First-principles data

At the DFT-LDA level, Sb4SeSTe4 (space group Pm) (remark: doubtful: it includes the strain energy of another functional's geometry) shows a ΔH_mix relative to Sb2SeTe2 (P2/m) and Sb2STe2 (P2/m) of -0.225 meV/atom.